At the r²SCAN level, LuTlTe2 in P63/mmc shows a compression modulus of 35 GPa.

At the r²SCAN level, Au8Fe3 in C2/m (using the Fe3Pd8 cell parameters) shows a compression modulus of 297 GPa.

At the HSE level, strontium hexafluorogermanate (SrGeF6) in Fm-3m shows a compression modulus of 53 GPa.

According to PET-OMat-S (machine-learned potential), SnEu2SeTe2 in Immm has a compression modulus of 38 GPa.

At the MACE-MPA-0 (machine-learned potential) level, Ru3AgCu2 in P3m1 shows a compression modulus of 179 GPa.

At the GGA-PBEsol level, ordered Co2Si0.5Ge0.5 in Pmn21 shows a compression modulus of 234 GPa.

At the MACE-MPA-0 (machine-learned potential) level, PbSbAsO6 in P312 (using the BaSbAsO6 cell parameters) shows a compression modulus of 71 GPa.

At the MACE-MPA-0 (machine-learned potential) level, SnPd5 in C2/m shows a compression modulus of 151 GPa.